DFT results

Formula, Case, Theory, Remark, Result
wurtzite AlN co-doped with Ca (16.7% of cation sites) and Zr (16.7% of cation sites), "(0001) film, -3% epitaxial strain, one Al32Ca8Zr8N48 SQS supercell, single-domain state", r²SCAN+rVV10, -, clamped-ion contribution to the piezoelectric constant e33 -0.69 C/m2; relaxed-ion minus clamped-ion piezoelectric constant e33 1.78 C/m2; clamped-ion C33 407 GPa
InCl2⁻ formation through loss of neutral PH3 in DEA to gaseous InCl2(PH3), -, ωB97M-V//ωB97X-D3(BJ), not checked against measurements, 0 K thermochemical threshold energy -2.88 eV